Computed values

With HSE06 + transition-state theory with a kT/h prefactor, we obtain for Si dangling bond with two Si and one O back bonds near the Si(001)/SiO2 interface (1.2 Å into the Si from interface 1, total charge -1, reaction: Si-H → bare Si + H in a nearby bond) (remark: one path at one site in one model; a carrier stays in the bands, so the reacting atoms have another charge; this method missed its lab check) a log10 of the zero-point-energy-corrected forward reaction frequency in Hz (s⁻¹) at 125 °C of -23.1, a log10 of the zero-point-energy-corrected forward reaction frequency in Hz (s⁻¹) at 400 °C of -8.2, a log10 of the backward rate constant in s⁻¹, including ZPE correction, at 125 °C of 7.1 and a log10 of the backward rate constant in s⁻¹, including ZPE correction, at 400 °C of 9.7.

Calculations on an undercoordinated Si atom with three O neighbours near the interface of 4H-SiC/SiO2 on the polar faces of the 4H-SiC (4.6 Å into the amorphous SiO2 from interface 1, the Si face, (0001), of 4H-SiC against SiO2, total charge 0, reaction: Si-H + H2O → Si-OH + H2) with HISS + transition-state theory with a kT/h prefactor (remark: one path at one site in one model; not checked against measurements) yield a log10 of the zero-point-energy-corrected forward reaction frequency in Hz (s⁻¹) at 125 °C of -10.8, a log10 of the zero-point-energy-corrected forward reaction frequency in Hz (s⁻¹) at 400 °C of -0.9, a log10 of the backward rate constant in s⁻¹, including ZPE correction, at 125 °C of -22.7 and a log10 of the backward rate constant in s⁻¹, including ZPE correction, at 400 °C of -7.9.

With r²SCAN + transition-state theory with a kT/h prefactor, we obtain for a Si₂O≡Si• defect at the SiO2/Si0.75Ge0.25(001) interface, Si0.75Ge0.25 pseudomorphic to Si (0.7 Å into the Si0.75Ge0.25 from interface 2, total charge 0, reaction: Si-H → H in one of that atom's back bonds) (remark: one path at one site in one model; the same calculation in HSE06 missed its lab check) a log10 of the zero-point-energy-corrected forward reaction frequency in Hz (s⁻¹) at 125 °C of -9.9 and a log10 of the zero-point-energy-corrected forward reaction frequency in Hz (s⁻¹) at 400 °C of -0.3.

Calculations on an O vacancy near the interface of amorphous SiO2 on amorphous InGaZnO4 (model 2) (1.2 Å into the amorphous InGaZnO4 from interface 1, total charge +1, reaction: H in the O vacancy → the vacancy + H on a nearby anion) with HISS + transition-state theory with a kT/h prefactor (remark: one path at one site in one model; not checked against measurements) yield a log10 of the zero-point-energy-corrected forward reaction frequency in Hz (s⁻¹) at 125 °C of -5.3 and a log10 of the zero-point-energy-corrected forward reaction frequency in Hz (s⁻¹) at 400 °C of 2.4.

Calculations on oxygen atom at a regular site near the amorphous Al2O3/amorphous InGa3Zn2O8 interface (1.9 Å into the amorphous Al2O3 from interface 2, total charge +1, reaction: O-H → H on another O, sought towards the channel's middle) with HISS + transition-state theory with a kT/h prefactor (remark: one path at one site in one model; not checked against measurements) yield a log10 of the zero-point-energy-corrected forward reaction frequency in Hz (s⁻¹) at 125 °C of 6.6 and a log10 of the zero-point-energy-corrected forward reaction frequency in Hz (s⁻¹) at 400 °C of 9.4.

With RPBE + transition-state theory with a kT/h prefactor, we obtain for silicon dangling bond with two Si neighbors and one O neighbor, near the interface of a HfO2/SiO2 bilayer on Si(001) (0.5 Å into the Si from interface 4, the lower (001) face of Si against SiO2, total charge 0, reaction: Si-H + H2S → Si-SH + H2) (remark: one path at one site in one model; not checked against measurements) a log10 of the zero-point-energy-corrected forward reaction frequency in Hz (s⁻¹) at 125 °C of -4.5 and a log10 of the zero-point-energy-corrected forward reaction frequency in Hz (s⁻¹) at 400 °C of 2.8.

Calculations on a Si dangling bond (backed by one Ge, one O and one Si) near the interface of HfO2/SiO2 on Si0.75Ge0.25(001) strained to Si (0.6 Å into the Si0.75Ge0.25 from interface 1, the upper (001) face of Si0.75Ge0.25 against SiO2, total charge 0, reaction: Si• + H2S → Si-SH + H) with r²SCAN+rVV10 + transition-state theory with a kT/h prefactor (remark: one path at one site in one model; the released atom ends up bonded, not free; more than one step, with one saddle converged; not checked against measurements) yield a log10 of the zero-point-energy-corrected forward reaction frequency in Hz (s⁻¹) at 125 °C of 8.8, a log10 of the zero-point-energy-corrected forward reaction frequency in Hz (s⁻¹) at 400 °C of 10.7, a log10 of the backward rate constant in s⁻¹, including ZPE correction, at 125 °C of 7.9 and a log10 of the backward rate constant in s⁻¹, including ZPE correction, at 400 °C of 10.2.

Calculations on a Si dangling bond (backed by three N) near the interface of Si3N4 on the polar faces of GaN (1.0 Å into the amorphous Si3N4 from interface 2, the N face, (000-1), of GaN against Si3N4, total charge 0, reaction: Si-H + NH3 → Si-NH2 + H2) with HSE06 + transition-state theory with a kT/h prefactor (remark: one path at one site in one model; not checked against measurements) yield a log10 of the zero-point-energy-corrected forward reaction frequency in Hz (s⁻¹) at 125 °C of -11.6, a log10 of the zero-point-energy-corrected forward reaction frequency in Hz (s⁻¹) at 400 °C of -1.4, a log10 of the backward rate constant in s⁻¹, including ZPE correction, at 125 °C of -2.4 and a log10 of the backward rate constant in s⁻¹, including ZPE correction, at 400 °C of 4.1.

With HSE06 + transition-state theory with a kT/h prefactor, we obtain for a Si dangling bond (backed by three Si, a centre of the Pb family) near the interface of (001) silicon with a Si2N2O overlayer (0.8 Å into the Si from interface 1, total charge 0, reaction: Si-H → bare Si + H in a nearby bond) (remark: one path at one site in one model; this method missed its lab check) a log10 of the zero-point-energy-corrected forward reaction frequency in Hz (s⁻¹) at 125 °C of -20.3, a log10 of the zero-point-energy-corrected forward reaction frequency in Hz (s⁻¹) at 400 °C of -6.5, a log10 of the backward rate constant in s⁻¹, including ZPE correction, at 125 °C of 2.6 and a log10 of the backward rate constant in s⁻¹, including ZPE correction, at 400 °C of 7.0.

Calculations on vacant O site near the boundary between non-crystalline HfO2 and non-crystalline In3GaZn2O8 (2.0 Å into the amorphous In3GaZn2O8 from interface 2, total charge +1, reaction: H in the O vacancy → the vacancy + H on a nearby anion) with HISS + transition-state theory with a kT/h prefactor (remark: one path at one site in one model; may include a change elsewhere in the stack; not checked against measurements) yield a log10 of the zero-point-energy-corrected forward reaction frequency in Hz (s⁻¹) at 125 °C of -6.8, a log10 of the zero-point-energy-corrected forward reaction frequency in Hz (s⁻¹) at 400 °C of 1.5, a log10 of the backward rate constant in s⁻¹, including ZPE correction, at 125 °C of 1.2 and a log10 of the backward rate constant in s⁻¹, including ZPE correction, at 400 °C of 6.2.

With RPBE + transition-state theory with a kT/h prefactor, we obtain for an O vacancy near the Al2O3/cation-terminated In0.5Ga0.5As(001) interface (0.1 Å into the In0.5Ga0.5As from interface 1, the upper cation-terminated (001) face of In0.5Ga0.5As against Al2O3, total charge 0, reaction: the O vacancy + H2 → 2 H on its cations) (remark: one path at one site in one model; an end point may not be fully relaxed; not checked against measurements) a log10 of the zero-point-energy-corrected forward reaction frequency in Hz (s⁻¹) at 125 °C of -12.4 and a log10 of the zero-point-energy-corrected forward reaction frequency in Hz (s⁻¹) at 400 °C of -1.8.

Calculations on a near-interface N dangling bond back-bonded to two Si for Si4O5N2 on Si(001) (3.7 Å into the amorphous Si4O5N2 from interface 2, total charge 0, reaction: N-H → bare N + H on a nearby anion) with RPBE + transition-state theory with a kT/h prefactor (remark: one path at one site in one model; not checked against measurements) yield a log10 of the zero-point-energy-corrected forward reaction frequency in Hz (s⁻¹) at 125 °C of -20.6, a log10 of the zero-point-energy-corrected forward reaction frequency in Hz (s⁻¹) at 400 °C of -6.7, a log10 of the backward rate constant in s⁻¹, including ZPE correction, at 125 °C of 10.6 and a log10 of the backward rate constant in s⁻¹, including ZPE correction, at 400 °C of 11.8.

With HSE06 + transition-state theory with a kT/h prefactor, we obtain for near-interface regular Ge-Ge bond in GeO2 on Ge(001) (1.1 Å into the Ge from interface 1, total charge 0, reaction: among the atoms of Ge-Ge + NH3, a step that breaks Ge-Ge, Ge-Ge, Ge-N and N-H and forms Ge-H, Ge-N and Ge-H) (remark: one path at one site in one model; a more direct path may be much lower; not checked against measurements) a log10 of the zero-point-energy-corrected forward reaction frequency in Hz (s⁻¹) at 125 °C of -25.3, a log10 of the zero-point-energy-corrected forward reaction frequency in Hz (s⁻¹) at 400 °C of -9.5, a log10 of the backward rate constant in s⁻¹, including ZPE correction, at 125 °C of 7.0 and a log10 of the backward rate constant in s⁻¹, including ZPE correction, at 400 °C of 9.7.

With HISS + transition-state theory with a kT/h prefactor, we obtain for vacant O site near the boundary between non-crystalline Al2O3 and non-crystalline InGaZnO4 (5.1 Å into the amorphous Al2O3 from interface 2, total charge 0, reaction: the O vacancy + H2 → 2 H on its cations) (remark: one path at one site in one model; not checked against measurements) a log10 of the zero-point-energy-corrected forward reaction frequency in Hz (s⁻¹) at 125 °C of 5.0, a log10 of the zero-point-energy-corrected forward reaction frequency in Hz (s⁻¹) at 400 °C of 8.5, a log10 of the backward rate constant in s⁻¹, including ZPE correction, at 125 °C of -10.3 and a log10 of the backward rate constant in s⁻¹, including ZPE correction, at 400 °C of -0.6.